Calculated properties

With r²SCAN+rVV10, we obtain for HfCl4 adsorbed on dimerized Si(100)-(2×1) surface saturated with one H atom per dimer atom (supercell area of 1.18 nm²) a shortest distance from the molecule's Hf to the surface's H of 2.32 Å.